DFT results

Co2SnGe [P2_1/c], (001) facet, 10.7 Å slab by DFT-HSE06 (remark: doubtful) -> work function 4.52 eV
Ti6CO2 [Pnnm] by DFT-r2SCAN -> lattice constant a 4.771 Å, lattice constant b 5.206 Å, lattice constant c 8.974 Å, density 4.935 g/cm³, mean distance to the nearest neighbour 2.100 Å, shortest distance between two atoms 2.093 Å